Ga₆TeS₂Se₃ [P321]
functional: revPBE+D3(BJ)
remark: doubtful: it includes the strain energy of another functional's geometry
formation energy referenced to the P-6m2 phases of Ga₂TeSe and Ga₂SSe: -5.724 meV/atom